crystal & case & method & remark & log10 of the pre-exponential factor in s⁻¹ at 900 °C, including the zero-point contribution \\
\hline
amorphous carbon-doped silicon oxide (SiCOH) with a methyl/Si molar ratio of two thirds (represented by Si$_{27}$C$_{18}$O$_{45}$H$_{54}$) & reaction Si-CH3 + CH3OH → Si-OCH3 + CH4 of one molecule with one Si-CH3 bond, at one 1.84 Å bond picked for a low transition state and for a low product, with the attacked Si bonded to 3 O and 1 C, and the leaving C to 3 H and 1 Si at angles of 109°, 112° and 112° to the bond & transition-state theory on r2SCAN+rVV10 & not checked against measurements; the glass is a bond-switching model; no tunnelling or back reaction & 12.7 \\
hydrogenated amorphous silicon carbonitride (SiCN:H) with 39% H (modelled as Si36N22C28H54) & reaction Si-CH3 + NH3 → Si-NH2 + CH4 of one molecule with one Si-CH3 bond, at one 1.87 Å bond picked as typical, with the attacked Si bonded to 2 N and 2 C, and the leaving C to 3 H and 1 Si at angles of 110°, 111° and 113° to the bond & transition-state theory on r2SCAN+rVV10 & not checked against measurements; the glass is a bond-switching model; no tunnelling or back reaction & 13.5 \\